DFT results

We ran r²SCAN+D3(BJ) on monoclinic tin tetrachloride (SnCl4) [P2/c] (+1.6% biaxial strain in the (001) plane) (remark: doubtful) and found that its electron effective mass is 0.87 m_e.

When Ti4VCN4 [Immm] (-1.6% biaxial strain in the (001) plane) is calculated with PBE, the density of states within about 0.2 eV of the Fermi level is 0.445 states/eV per atom.

We ran LDA on tetragonal HfSnSi2O8 [I-4m2] and found that its calculated band gap is 2.50 eV.

When Ge5Si3C4 [Pm] is calculated with PBE, the formation energy is 0.45 eV/atom.